Computed values

rev-vdW-DF2 run on amorphous SiO2 with 4.1 OH per nm², band of the Si-O stretch of O bonded to Ru and Si (one mode per cell) at the reacting site before the step O-H* + O-Ru(C5H5)* → (O)2Ru* + CpH (earlier: RuCp2 binds at O-H and loses Cp as CpH), 1.5 nm² cell (remark: such values missed their lab check in r2SCAN+rVV10; one small patch, and a learned potential made the glass) finished: harmonic wavenumber = 1054 cm-1
PBEsol run on amorphous Si3N4 surface terminated with 4.3 NH2 and 4.3 NH groups per nm², band of the N-H stretch of hydrogen-bonded NH bonded to two Si (one mode per cell) at the reacting site before the step N-H* + Hf(NMe2)4 → N-Hf(NMe2)3* + HNMe2, cell covering 1.2 square nanometres (remark: such values missed their lab check in r2SCAN+rVV10; one small patch, and a learned potential made the glass) finished: harmonic wavenumber = 3255 cm-1
rev-vdW-DF2 run on (2×1)-reconstructed Si(100) surface with each dimer atom capped by a single H, band of the bend of CH bonded to two C and Ru (mixed with the C-C stretch of CH bonded to two C and Ru; the 2nd highest in wavenumber of 5 such; 2 modes per cell) at the reacting site after the step Si-H* + Ru(EtCp)(dmpd) → Si-Ru(EtCp)* + Hdmpd (dmpd = 2,4-dimethylpentadienyl), cell covering 1.2 square nanometres (remark: the product may have lower forms) finished: harmonic wavenumber (intensity-weighted mean) = 1188 cm-1
PBEsol at r2SCAN's lattice run on 4H-SiC, antisite silicon on the carbon sublattice complexed with a vanadium substitutional on silicon, 4H polytype, charge +3, Cs symmetry, local vibrational mode: the highest of 4, mainly a stretch of C-Si (remark: may lie within the host's longitudinal optical band) finished: harmonic wavenumber = 968 cm-1
PBEsol run on clean Ru(0001) surface, band of the antisymmetric C-H stretch of CH3 bonded to three Ru (2 modes per cell) at the reacting site after the step InMe3 → InMe2* + Me*, cell covering 1.0 square nanometres (remark: such values missed their lab check in r2SCAN+rVV10; the product may have lower forms) finished: harmonic wavenumber (intensity-weighted mean) = 2724 cm-1
PBEsol run on hydroxylated α-Al2O3(0001) slab bearing 15.3 bridging OH per square nanometer of surface, band of the Al-O stretch of OH bonded to two Al (5 modes per cell) at the reacting site before the step O-H* + O-HfCl3* → (O)2HfCl2* + HCl (earlier: HfCl4 binds at O-H and loses Cl as HCl), cell covering 1.4 square nanometres (remark: such values missed their lab check in r2SCAN+rVV10; less sure, as it couples to atoms that were held) finished: harmonic wavenumber (intensity-weighted mean) = 679 cm-1
rev-vdW-DF2 run on amorphous InGaZnO4 with 6.9 OH/nm², band of the bend of OH bonded to Ga (the lower in wavenumber of 2 such; one mode per cell) at the reacting site before the step O-GaMe2* + H2O → O-GaMe(OH)* + CH4 (earlier: GaMe3 binds at O-H and loses Me as CH4), cell covering 1.2 square nanometres (remark: such values missed their lab check in r2SCAN+rVV10; one small patch, and a learned potential made the glass) finished: harmonic wavenumber = 833 cm-1
rev-vdW-DF2 run on bare Ir(111), band of the symmetric W-Cl stretch of Cl bonded to Ir and W (one mode per cell) at the reacting site after the step WCl5 → WCl4* + Cl*, 1.0 nm² cell (remark: such values missed their lab check in r2SCAN+rVV10; the product may have lower forms) finished: harmonic wavenumber = 304 cm-1
HSE06 at r2SCAN's lattice run on hexagonal La2O3 in P-3m1, aluminum substitutional on lanthanum complexed with a fluorine substitutional on oxygen, charge +1, at a 6-fold site of O, Cs symmetry, local vibrational mode: the 2nd highest of 4 (remark: its lab check passed, but had no case like this) finished: harmonic wavenumber (70-site cell, one k-point) = 671 cm-1
PBEsol run on hydroxyl-terminated monoclinic HfO2(-111) with 2.3 terminal and 2.3 bridged OH per nm², band of the bend of CH bonded to two C and Ru (mixed with the C-C stretch of CH bonded to two C and Ru; the 2nd highest in wavenumber of 4 such; 2 modes per cell) at the reacting site after the step O-H* + Ru(EtCp)(dmpd) → O-Ru(EtCp)* + Hdmpd (dmpd = 2,4-dimethylpentadienyl), cell covering 1.3 square nanometres (remark: such values missed their lab check in r2SCAN+rVV10; the product may have lower forms) finished: harmonic wavenumber (intensity-weighted mean) = 1187 cm-1
r2SCAN run on beta-Ga2O3 in C2/m, Mg on Ga's site next to S on O's site, charge +3, at a 6-fold site of Ga and a 3-fold site of O, C1 symmetry, local vibrational mode: the 2nd highest of 2, mainly a stretch of O-S (remark: its lab check passed, but had no case like this; may lie within the host's longitudinal optical band) finished: harmonic wavenumber = 836 cm-1, harmonic wavenumber (³⁴S in place of ³²S at the defect's S) = 829 cm-1
RPBE run on Ge-I, nitrogen–vacancy pair, at the measured lattice, charge -3, C3v symmetry, local vibrational mode: the only one, 2-fold degenerate finished: harmonic wavenumber (64-site cell, one k-point) = 524 cm-1
r2SCAN run on wurtzite GaN, sodium substitutional on gallium, charge -1, Cs but nearly C3v symmetry, local vibrational mode: the 3rd highest of 8, mostly of atoms other than the defect's Na (remark: a nearby empty level may soften the modes too much; may lie within the host's longitudinal optical band) finished: harmonic wavenumber = 758 cm-1
PBEsol at r2SCAN's lattice run on cubic InP in F-43m, oxygen substitutional on phosphorus complexed with antisite phosphorus on the indium sublattice, charge +1, C3v symmetry, local vibrational mode: the 2nd highest of 7 found about its light atoms, 2-fold degenerate (remark: further local modes may be missing) finished: harmonic wavenumber (64-site cell, one k-point) = 376 cm-1
RPBE at r2SCAN's lattice run on hafnon (HfSiO4), boron substitutional on silicon complexed with a titanium substitutional on hafnium, charge -1, C2v symmetry, local vibrational mode: the 2nd highest of 4, in a phonon gap (remark: its lab check passed, but had no case like this) finished: harmonic wavenumber = 833 cm-1
PBEsol at r2SCAN's lattice run on cuprite (Cu2O), oxygen vacancy defect complexed with hydrogen at an interstitial site, charge -1, C2v symmetry, local vibrational mode: the 2nd highest of 2 finished: harmonic wavenumber (72-site cell, one k-point) = 1055 cm-1
r2SCAN run on wurtzite AlN in P6_3mc, zirconium substitutional on aluminum complexed with hydrogen at an interstitial site, charge -1, Cs symmetry, local vibrational mode: the highest of 3, mainly a stretch of Zr-H finished: harmonic wavenumber = 1877 cm-1, harmonic wavenumber (D in place of the defect's H) = 1337 cm-1
PBEsol run on (0001) facet of hexagonal wurtzite ZnO hydroxylated to 5.6 bridging OH sites per nm², band of the O-H stretch of weakly hydrogen-bonded OH bonded to three Zn (one mode per cell) at the reacting site after the step O-H* + SiMe3(NMe2) → O-SiMe3* + HNMe2, cell covering 1.1 square nanometres (remark: such values missed their lab check in r2SCAN+rVV10; the slab has an unscreened polarization field; the product may have lower forms) finished: harmonic wavenumber = 3676 cm-1
HSE06 at r2SCAN's lattice run on zinc-blende GaAs in F-43m, boron substitutional on gallium complexed with a zinc substitutional on gallium, charge -1, Cs symmetry, local vibrational mode: the 3rd highest of 3 finished: harmonic wavenumber (64-site cell, one k-point) = 495 cm-1